DFT results

VNiSb (space group #216), 2.5 GPa | DFT (PBEsol) | density of states within about 0.2 eV of the Fermi energy: 0.992 states/eV per atom | Fermi velocity averaged over the Fermi surface: 1.151 10⁵ m/s | degree of spin polarisation around E_F: 85.02 % | maximum atom-resolved spin moment: 1.716 Bohr magnetons
NbCo2Ti (space group Fm-3m) | LAK | density of states within about 0.2 eV of the Fermi energy: 0.789 states/eV per atom | Fermi velocity averaged over the Fermi surface: 2.350 10⁵ m/s | degree of spin polarisation around E_F: 81.34 % | maximum atom-resolved spin moment: 1.745 Bohr magnetons
Co2PtPdSi2 (space group P4mm), +2.25% uniaxial strain along [110], other dimensions held | DFT (PBEsol) | density of states within about 0.2 eV of the Fermi energy: 0.790 states/eV per atom | energy relative to the unstrained structure: 6.500 meV/atom | uniaxial stress σ (positive in tension): 7.082 GPa
Ag2Au (space group Cmcm), on the lattice of Ag2In | optB88-vdW | density of states within about 0.2 eV of the Fermi energy: 0.291 states/eV per atom